compound	symmetry	system	theory	remark	result
HfO2	Pca21	Si on Hf's site next to Si on Hf's site, charge -2, C1 symmetry, local vibrational mode: the 7th highest of 7	r²SCAN	its lab check passed, but had no case like this; may lie within the host's longitudinal optical band	harmonic frequency 800 cm-1; ω_harm (both defect Si atoms as ³⁰Si instead of ²⁸Si) 795 cm-1
O-modified Al(111) (7.3 O nm⁻² added to the bare surface)	-	recoil ejection of AlO from the surface, AlO kicked as a unit along the outward surface normal, shared ligands included, bound by 8 Al-Al, 1 Al-O and 2 O-Al bonds, Al 0.70 Å below the topmost atom, 0.83 nm² supercell, T = 0 K	RPBE on r²SCAN geometries	the same calculation in r2SCAN missed its lab check on differences between elements' cohesive energies	energy to remove a neutral AlO fragment to infinity without any relaxation 6.58 eV
Si₂₈B₂₄N₅₄C₈H₁₀ model of amorphous SiBCN with 8 at.% hydrogen	-	reaction Si-N + CH3OH → Si-OCH3 + H-N of one molecule with one Si-N bond, reaction at the bond whose TS lies lowest of those examined	PBE0-D3(BJ) on r²SCAN+rVV10 geometries	barely checked against measurements; the glass is a bond-switching model; this glass's gap and easiest reactions may be those of defects; probably about 0.2 eV too low, to judge by coupled cluster on molecules	activation energy relative to the molecule's lowest-energy state next to the bond 0.43 eV
gaseous SeCl(NEt2)	-	name: chloro(diethylamido)selenium	CCSD(T)//ωB97X-D3(BJ)	not checked against measurements	vertical IP 8.58 eV; adiabatic EA with the anion optimized to a complex of weakly interacting fragments 1.75 eV; VDE of the anionic complex of weakly interacting fragments 4.25 eV
NbAl3	I4/mmm	Y on Nb's site, rich limits set by the pure elements or spontaneous vacancies, ignoring other compounds	RPBE on r²SCAN geometries	not checked against measurements	dissolution energy of Y from bulk Y (Nb-rich) 1.23 eV; dissolution energy of Y from bulk Y (Al-rich) -0.45 eV
bare monoclinic WO3(001)	-	reaction H2 → H* + H* (dissociative adsorption), 1.08 nm² cell	ωB97M-V//r²SCAN+rVV10	r2SCAN+rVV10 missed its lab check on barriers	surface reaction barrier from the adsorbed reactant, E_act 1.25 eV; relative energy of the transition state (zero = separated reactants) 1.06 eV; energy barrier of the reverse step 0.15 eV; effective energy barrier (largest climb from any state to any later state on the path) 1.25 eV
amorphous La2Si2O7	-	reaction La-O + CH3OH → La-OCH3 + H-O of one molecule with one La-O bond, at one 2.74 Å bond picked as typical, with the attacked La bonded to 7 O, and the leaving O to 4 La at angles of 94°, 105° and 133° to the bond	r²SCAN+rVV10	this method missed its lab check on reaction energies; a learned potential made the glass; other bonds change too; the search is unsure in glasses with a metal	G(products) − G(reactants) at 25 °C with each gas at 1 bar 1.25 eV; G(products) − G(reactants) at 400 °C with each gas at 1 bar 1.98 eV; G(products) − G(reactants) at 900 °C with each gas at 1 bar 2.90 eV
Ti	P6₃/mmc	Clᵢ diffusion, at the energy maximum along the 3D migration pathway, Cl 6-fold coordinated by Ti, host Ti pushed off regular sites	r²SCAN	-	lower local-mode energy ħω_⊥ of chlorine transverse to the path (frozen host) 28 meV; energy ħω of the higher of the two Cl modes transverse to the diffusion path (frozen lattice) 56 meV
reaction N₂O* → NO* + N* on Mo(110) with 1.1 toluene per nm² preadsorbed	-	A = 1.75 nm²	RPBE//rev-vdW-DF2	-	transition-state energy relative to the separately adsorbed products 2.31 eV; transition-state energy referenced to the vapor-phase reactant -1.51 eV
Si(100)-(2×1) with every dimer capped by one OH and one H, the OH groups aligned on one side of the row	-	O atom (in a molecule with no bond to the surface; bonded to H and O; accepting an H bond from O, donating an H bond to O; one of 2 alike) of intact adsorbed H2O2, adsorbed at an areal density of 0.85/nm²	r²SCAN on r²SCAN+rVV10 geometries	the surface is metastable, as it has a lower form; at best metastable, as a reacted form is lower; less sure, as electrons probably drifted into a level that the hole pulls down; a charge-transfer final state, so the main line may lie higher	final-state Bader charge of O, including the core-hole charge -0.49 e; gain in QTAIM electron population of the adsorbate due to the core hole (exaggerates the charge transfer) 0.51
gas-phase dissociative electron attachment e⁻ + TePh2 → TePh⁻ + Ph	-	-	ωB97M-V//ωB97X-D3(BJ)	not checked against measurements	E_th (thermochemical, 0 K) 0.62 eV
GaN	-	beryllium replacing gallium next to iron replacing gallium, charge-state-specific ground-state geometry	r²SCAN	not checked against measurements	lowest principal value of the force dipole tensor at defect charge q = -1, Fermi level at the top of the valence band (positive when it dilates the crystal) -8.6 eV; intermediate principal value of the elastic dipole tensor (positive = expansive) for charge state -1, Fermi level at the VBM -8.4 eV; largest eigenvalue of the defect force-dipole tensor at charge -1, with the Fermi level at the valence band edge (positive when the defect expands the lattice) -5.8 eV
reaction Ti(CH3)2Cp2* → Ti(cyclo[CCHCHCHCH])(CH3)2(Cp)* + H* on Si-terminated C54-TiSi2(111) precovered with 8.8 Si per nm²	-	A = 1.82 nm²	r²SCAN+rVV10//rev-vdW-DF2	the same calculation in rev-vdW-DF2 missed its lab check on clean surfaces' barriers; the search may have missed a lower arrangement of the layer	transition-state energy referenced to the vapor-phase reactant 0.15 eV
ZnEt2 adsorbed on fluorinated rutile GeO2(110), with 5.6 terminal F and 5.6 bridging F per nm²	-	intact molecule, surface coverage 0.93 nm^-2	r²SCAN+rVV10	not checked against measurements; the gap nearly closes, so it's sensitive to the cell and method; depends on the slab's thickness	binding energy to the surface (negative if bound) -0.77 eV
(001)-oriented polar orthorhombic Hf₀.₅Zr₀.₅O₂ (space group Pca2_1) between short-circuited (110)-oriented molybdenum electrodes	-	8 cation planes thick, ordered alloy, bcc Mo strained to fit the film, abrupt single-domain model, polarization counted from cubic fluorite, with 1/2 O added for each outermost cation at its top interface, at the bottom electrode	TASK on r²SCAN+rVV10 geometries	the same calculation in r2SCAN+rVV10 missed its lab check; includes any change in the interface's bonding	Δφ_Bn on switching P from pointing toward the electrode to pointing away from it 0.07 eV
WOF₄* → WOF₃* + F* on the Si-terminated tetragonal WSi₂(112) surface with 4.8 CH₃/nm² preadsorbed	-	A = 1.24 nm²	optB88-vdW//rev-vdW-DF2	the same calculation in rev-vdW-DF2 missed its lab check on clean surfaces' barriers; the layer rearranges into a higher form than its reference, and a lower one may exist; it binds differently on the clean surface; the clean surface's value is doubtful	ΔE_a,app (covered − clean), with gas-phase reference states 1.27 eV